DFT results

r2SCAN+rVV10 predicts that RbUI2Br8 (space group P-1, No. 2) has an electrons per atom (filled shells, Rb 4p) of 6.0, a band centre from the valence band top (filled shells, Rb 4p) of -9.81 eV, an electrons per atom (filled shells, U 6d) of 2.5, an electrons per atom (filled shells, U 5f) of 2.8, a band centre from the valence band top (filled shells, U 5f) of -1.05 eV and an electrons per atom (filled shells, I 5p) of 4.9.
r2SCAN+U predicts that BiMnF5 (space group C2/c, No. 15) has an electrons per atom (filled shells, Bi 6s) of 1.9, a band centre from the valence band top (filled shells, Bi 6s) of -8.70 eV, an electrons per atom (filled shells, Bi 6p) of 1.0, a band centre from the valence band top (filled shells, Bi 6p) of -5.44 eV, an electrons per atom (filled shells, Mn 3d) of 5.1 and a band centre from the valence band top (filled shells, Mn 3d) of -1.70 eV.
r2SCAN+rVV10 predicts that YSnBi (space group Cmcm, No. 63) has an electrons per atom (filled shells, Y 4d) of 2.1, a band centre from the Fermi level (filled shells, Y 4d) of -2.29 eV, an electrons per atom (filled shells, Sn 5s) of 1.4, a band centre from the Fermi level (filled shells, Sn 5s) of -7.41 eV, an electrons per atom (filled shells, Sn 5p) of 2.8 and a band centre from the Fermi level (filled shells, Sn 5p) of -2.62 eV.
r2SCAN+rVV10 predicts that CH6LiN5O5 (space group P21/c, No. 14) has an electrons per atom (filled shells, C 2p) of 2.0, a band centre from the valence band top (filled shells, C 2p) of -4.47 eV, an electrons per atom (filled shells, O 2p) of 4.8, a band centre from the valence band top (filled shells, O 2p) of -2.67 eV, an electrons per atom (filled shells, N 2p) of 3.0 and a band centre from the valence band top (filled shells, N 2p) of -3.44 eV.
r2SCAN+rVV10 gives AgScTe2 (space group P2/m, No. 10) an electrons per atom (filled shells, Ag 4d) of 9.9, a band centre from the valence band top (filled shells, Ag 4d) of -4.42 eV, an electrons per atom (filled shells, Sc 3d) of 1.7, a band centre from the valence band top (filled shells, Sc 3d) of -2.60 eV, an electrons per atom (filled shells, Te 5s) of 1.8 and a band centre from the valence band top (filled shells, Te 5s) of -11.32 eV.
r²SCAN predicts that Sr2BiRuO6 (space group P21/c) has an electrons per atom (filled shells, O 2p) of 5.1 and a band centre from the valence band top (filled shells, O 2p) of -3.03 eV.
r2SCAN+rVV10 predicts that Ba4AsN (space group P2/m, No. 10) has an electrons per atom (filled shells, N 2p) of 4.7 and a band centre from the Fermi level (filled shells, N 2p) of -1.84 eV.
r²SCAN gives Ca3Ce2PuN6 (space group C2/m, No. 12) an electrons per atom (filled shells, Ce 5d) of 1.7, a band centre from the valence band top (filled shells, Ce 5d) of -2.47 eV, an electrons per atom (filled shells, Ce 4f) of 0.9, a band centre from the valence band top (filled shells, Ce 4f) of -1.41 eV, an electrons per atom (filled shells, Pu 6d) of 1.7 and a band centre from the valence band top (filled shells, Pu 6d) of -2.53 eV.
r²SCAN gives BaPtCuZn (space group R3m, No. 160) an electrons per atom (filled shells, Zn 3d) of 10 and a band centre from the Fermi level (filled shells, Zn 3d) of -7.35 eV.
r²SCAN predicts that YTaON2 (space group P1, No. 1) has an electrons per atom (filled shells, N 2p) of 4.2 and a band centre from the valence band top (filled shells, N 2p) of -2.15 eV.
r²SCAN predicts that KNaTeF6 (space group P312, No. 149) has an electrons per atom (filled shells, F 2p) of 5.7 and a band centre from the valence band top (filled shells, F 2p) of -3.62 eV.
r²SCAN predicts that V3CrFe2 (space group Cmmm, No. 65) has an electrons per atom (filled shells, V 3d) of 3.9, a band centre from the Fermi level (filled shells, V 3d) of -2.19 eV, an electrons per atom (filled shells, Cr 3d) of 5.2, a band centre from the Fermi level (filled shells, Cr 3d) of -2.06 eV, an electrons per atom (filled shells, Fe 3d) of 6.7 and a band centre from the Fermi level (filled shells, Fe 3d) of -3.06 eV.
r2SCAN+rVV10 gives Sr2YUS6 (space group P21/c, No. 14) an electrons per atom (filled shells, Y 4d) of 1.8, an electrons per atom (filled shells, U 6d) of 2.7, an electrons per atom (filled shells, U 5f) of 2.8, a band centre from the valence band top (filled shells, U 5f) of -0.91 eV, an electrons per atom (filled shells, S 3p) of 4.8 and a band centre from the valence band top (filled shells, S 3p) of -1.90 eV.
r²SCAN predicts that Ta2NbMo (space group P4/mmm, No. 123) has an electrons per atom (filled shells, Ta 5d) of 3.9, a band centre from the Fermi level (filled shells, Ta 5d) of -1.84 eV, an electrons per atom (filled shells, Nb 4d) of 4.3, a band centre from the Fermi level (filled shells, Nb 4d) of -1.70 eV, an electrons per atom (filled shells, Mo 4d) of 5.3 and a band centre from the Fermi level (filled shells, Mo 4d) of -1.95 eV.
r²SCAN predicts that AuTeO4 (space group C2/m) has an electrons per atom (filled shells, Au 5d) of 9.1, a band centre from the valence band top (filled shells, Au 5d) of -2.93 eV, an electrons per atom (filled shells, Te 5s) of 0.7, a band centre from the valence band top (filled shells, Te 5s) of -11.36 eV, an electrons per atom (filled shells, Te 5p) of 1.3 and a band centre from the valence band top (filled shells, Te 5p) of -7.26 eV.
r²SCAN gives La2HTe2F (space group P-6m2, No. 187) an electrons per atom (filled shells, La 5d) of 1.7, a band centre from the valence band top (filled shells, La 5d) of -2.40 eV, an electrons per atom (filled shells, La 4f) of 0.2, a band centre from the valence band top (filled shells, La 4f) of -1.52 eV, an electrons per atom (filled shells, H 1s) of 1.2 and a band centre from the valence band top (filled shells, H 1s) of -2.02 eV.
r²SCAN gives CaNi2As2 (space group P-3m1) an electrons per atom (filled shells, Ni 3d) of 8.9, a band centre from the Fermi level (filled shells, Ni 3d) of -2.23 eV, an electrons per atom (filled shells, As 4s) of 1.7, a band centre from the Fermi level (filled shells, As 4s) of -11.68 eV, an electrons per atom (filled shells, As 4p) of 4.1 and a band centre from the Fermi level (filled shells, As 4p) of -3.79 eV.
r²SCAN predicts that Ti2FePd (space group P4/mmm) has an electrons per atom (filled shells, Ti 3d) of 2.9, a band centre from the Fermi level (filled shells, Ti 3d) of -2.16 eV, an electrons per atom (filled shells, Fe 3d) of 6.9, a band centre from the Fermi level (filled shells, Fe 3d) of -2.25 eV, an electrons per atom (filled shells, Pd 4d) of 9.2 and a band centre from the Fermi level (filled shells, Pd 4d) of -3.99 eV.
r²SCAN predicts that EuNi9Ge4 (space group I4/mcm, No. 140) has an electrons per atom (filled shells, Eu 5d) of 2.0, a band centre from the Fermi level (filled shells, Eu 5d) of -3.66 eV, an electrons per atom (filled shells, Eu 4f) of 6.8, a band centre from the Fermi level (filled shells, Eu 4f) of -0.35 eV, an electrons per atom (filled shells, Ni 3d) of 8.9 and a band centre from the Fermi level (filled shells, Ni 3d) of -2.06 eV.
r2SCAN+U gives La5MnOs3O16 (space group P-1, No. 2) an electrons per atom (filled shells, La 5d) of 1.1, a band centre from the valence band top (filled shells, La 5d) of -4.07 eV, an electrons per atom (filled shells, La 4f) of 0.2, a band centre from the valence band top (filled shells, La 4f) of -3.04 eV, an electrons per atom (filled shells, Mn 3d) of 5.1 and a band centre from the valence band top (filled shells, Mn 3d) of -2.63 eV.
r2SCAN+rVV10 gives Gd4SiCl6 (space group Pbam) an electrons per atom (filled shells, Gd 5d) of 1.8, a band centre from the Fermi level (filled shells, Gd 5d) of -3.42 eV, an electrons per atom (filled shells, Gd 4f) of 7.1, a band centre from the Fermi level (filled shells, Gd 4f) of -6.02 eV, an electrons per atom (filled shells, Si 3p) of 3.1 and a band centre from the Fermi level (filled shells, Si 3p) of -2.04 eV.
r²SCAN gives Y2WMoC3 (space group Cm, No. 8) an electrons per atom (filled shells, Y 4d) of 2.0, an electrons per atom (filled shells, W 5d) of 4.7, an electrons per atom (filled shells, Mo 4d) of 5.0, a band centre from the Fermi level (filled shells, Mo 4d) of -3.33 eV, an electrons per atom (filled shells, C 2p) of 3.2 and a band centre from the Fermi level (filled shells, C 2p) of -3.84 eV.
r2SCAN+rVV10 predicts that Na3Sr3SbAs2 (space group P-62m, No. 189) has an electrons per atom (filled shells, Sb 5s) of 1.7, a band centre from the valence band top (filled shells, Sb 5s) of -8.29 eV, an electrons per atom (filled shells, Sb 5p) of 4.9, a band centre from the valence band top (filled shells, Sb 5p) of -1.36 eV, an electrons per atom (filled shells, As 4s) of 1.8 and a band centre from the valence band top (filled shells, As 4s) of -9.30 eV.
r2SCAN+rVV10 predicts that La4N2Te3 (space group C2/m, No. 12) has an electrons per atom (filled shells, La 5d) of 1.8, a band centre from the valence band top (filled shells, La 5d) of -2.25 eV, an electrons per atom (filled shells, La 4f) of 0.2, a band centre from the valence band top (filled shells, La 4f) of -1.02 eV, an electrons per atom (filled shells, N 2p) of 3.8 and a band centre from the valence band top (filled shells, N 2p) of -1.25 eV.
r²SCAN predicts that MnRhP2 (space group Pmc21, No. 26) has an electrons per atom (filled shells, Mn 3d) of 5.8, a band centre from the Fermi level (filled shells, Mn 3d) of -2.91 eV, an electrons per atom (filled shells, Rh 4d) of 8.2, a band centre from the Fermi level (filled shells, Rh 4d) of -3.74 eV, an electrons per atom (filled shells, P 3p) of 3.5 and a band centre from the Fermi level (filled shells, P 3p) of -4.98 eV.
r²SCAN predicts that Sc4IrPt3 (space group Pmmm, No. 47) has an electrons per atom (filled shells, Sc 3d) of 1.8, a band centre from the Fermi level (filled shells, Sc 3d) of -3.12 eV, an electrons per atom (filled shells, Ir 5d) of 8.1, a band centre from the Fermi level (filled shells, Ir 5d) of -3.02 eV, an electrons per atom (filled shells, Pt 5d) of 9.0 and a band centre from the Fermi level (filled shells, Pt 5d) of -3.86 eV.
r²SCAN gives ScZr6In (space group P-6m2, No. 187) an electrons per atom (filled shells, In 5p) of 2.5 and a band centre from the Fermi level (filled shells, In 5p) of -2.23 eV.
r2SCAN+rVV10 predicts that K4NpS5 (space group I4/m, No. 87) has an electrons per atom (filled shells, K 3p) of 6.0, a band centre from the valence band top (filled shells, K 3p) of -12.63 eV, an electrons per atom (filled shells, Np 6d) of 2.7, an electrons per atom (filled shells, Np 5f) of 3.9, a band centre from the valence band top (filled shells, Np 5f) of -1.04 eV and an electrons per atom (filled shells, S 3p) of 4.7.
r2SCAN+U predicts that ZrTiMoO6 (space group Pc, No. 7) has an electrons per atom (filled shells, O 2p) of 4.9 and a band centre from the valence band top (filled shells, O 2p) of -3.75 eV.
r2SCAN+rVV10 gives Cs2KPtO2 (space group Pnnm, No. 58) an electrons per atom (filled shells, O 2p) of 5.2 and a band centre from the valence band top (filled shells, O 2p) of -3.37 eV.
r²SCAN predicts that Rb4MgCdSn2 (space group C2/m) has an electrons per atom (filled shells, Sn 5p) of 4.0 and a band centre from the valence band top (filled shells, Sn 5p) of -0.90 eV.
r²SCAN gives BaSr2CdO4 (space group Cmcm) an electrons per atom (filled shells, Ba 5p) of 5.9, a band centre from the valence band top (filled shells, Ba 5p) of -11.17 eV, an electrons per atom (filled shells, Cd 4d) of 9.9, a band centre from the valence band top (filled shells, Cd 4d) of -7.00 eV, an electrons per atom (filled shells, O 2p) of 5.4 and a band centre from the valence band top (filled shells, O 2p) of -0.99 eV.